1. CuMgO2 (#187): rSCAN calculated VBM–CBM gap 0.0 eV
2. Cs2HgF4 (#139), +3% biaxial strain parallel to (001): PBE+D3(BJ) calculated VBM–CBM gap 2.5 eV
3. InS, 2D slab, keeping the InSe lattice: HSE06@PBE calculated VBM–CBM gap 1.7 eV
4. antiperovskite Ca3SnO (#221), -1.5% biaxial strain parallel to (001): GGA-PBE calculated VBM–CBM gap 0.0 eV
5. In8SeSTe6 (#35), pressurized to 3 GPa: r²SCAN calculated VBM–CBM gap 0.0 eV
6. Ga5AlN6 (#156), -1.2% biaxial strain parallel to (0001): HSE06@PBE calculated VBM–CBM gap 3.5 eV
7. PtRhCo2 (#166): GGA-PBEsol calculated VBM–CBM gap 0.0 eV
8. NbWMo2S8 (P3m1), +2.25% biaxial strain in the (0001) plane, other dimensions held: LDA calculated VBM–CBM gap 0.0 eV
9. Al4PAs2Sb (#25), +1% strain along [001], no Poisson relaxation: HSE06@PBE calculated VBM–CBM gap 1.5 eV
10. ScSn3Si4 (#221), +1.5% biaxial strain parallel to (001): GGA-PBEsol calculated VBM–CBM gap 0.0 eV
11. BiIn2SbTe6, sheet: SCAN (remark: doubtful: the gap is so narrow that the bands may be crossed or inverted) calculated VBM–CBM gap 0.1 eV
12. Ga3BIn (#221): GGA-PBE calculated VBM–CBM gap 0.0 eV